Ta2N (P-31m), dissolved Rh, rich limits set by the pure elements or spontaneous vacancies, ignoring other compounds by PBEsol on r2SCAN geometries (remark: not checked against measurements; a lower, disordered structure isn't counted; this route is in doubt) -> equilibrium interstitial diffusion activation energy Q in the Ta-rich limit, measured from its lowest-energy site 4.68 eV, equilibrium interstitial diffusion activation energy Q in the N-rich limit, measured from its lowest-energy site 6.27 eV